According to r2SCAN+rVV10, aluminum and tantalum co-doped tetragonal-phase Hf₀.₅Zr₀.₅O₂ (P42/nmc), at 6.25% and 6.25% of cation sites, respectively (cell and ions relaxed to zero stress, single Hf₁₄Zr₁₄Al₂Ta₂O₆₄ SQS cell) (remark: this method missed its lab check; the tetragonal cell is distorted, and is tetragonal only on average) has a total energy relative to the ferroelectric orthorhombic phase (Pca21) of 17.8 meV per formula unit.
According to r2SCAN+rVV10, MoCl5 adsorbed on a full inhibitor layer of ethanol (bound by EtOH + OH* → C2H5O* + H2O; 3.4 per nm²) on amorphous MoO3 with 4.1 OH per nm² (a model of molybdenum's native oxide) (1.46 nm² cell) (remark: one patch of a glass that a learned potential made) has a d_min(Cl_molecule–Mo_surface) of 2.53 Å, a d_min(Mo_molecule–O_surface) of 1.82 Å, a z(Mo, precursor) − z(top heavy atom, undisturbed layer) of 0.7 Å and a net Bader charge of the adsorbed molecule of -0.29 e.
At the B2GP-PLYP-D3(BJ)//ωB97X-D3(BJ) level, the process MoSF₃(g) + e⁻ → MoSF₂(g) + F⁺(g) + 2e⁻ (remark: not checked against measurements; spin-contaminated) shows a thermochemical threshold at 0 K of 22.15 eV.
According to a collision-limit estimate on CCSD(T)//PBE0-D3(BJ), the gas-phase reaction Cu(hfac)(NH3) → Cu(hfac) + NH3 (hfac: hexafluoroacetylacetonato) (remark: not checked against measurements) has a log10 of an upper bound on the high-pressure rate constant in s⁻¹ at 200 °C of 1.3, a log10 of an upper bound on the high-pressure rate constant in s⁻¹ at 300 °C of 4.0 and a log10 of an upper bound on the high-pressure rate constant in s⁻¹ at 400 °C of 6.0.